{"compound": "the gas-phase dissociative ionization e⁻ + Ta(NH2)3 → Ta(NH2)2⁺ + NH2 + 2 e⁻", "method": "r2SCAN-D4//ωB97X-D3(BJ)", "remark": "not checked against measurements; a ground state's spin is unsure", "thermochemical onset at 0 K [eV]": 10.36}
{"compound": "elementary step SiH2I2* → SiHI2* + H* on the Si-terminated (111) surface of CoSi2 at a preadsorbed Si coverage of 16.1 nm⁻²", "system": "lateral cell area: 1.12 nm²", "method": "harmonic transition-state theory on r2SCAN+rVV10//rev-vdW-DF2", "remark": "the same calculation in rev-vdW-DF2 missed its lab check on clean surfaces' barriers", "200 °C forward rate constant, log10(k/s⁻¹)": 8.7, "300 °C forward rate constant, log10(k/s⁻¹)": 9.4, "400 °C forward rate constant, log10(k/s⁻¹)": 9.9, "log10(k_rev/s⁻¹) at 300 °C, per site at unit coverages": 0.3, "log10 of the reactive sticking probability at 300 °C": -3.1}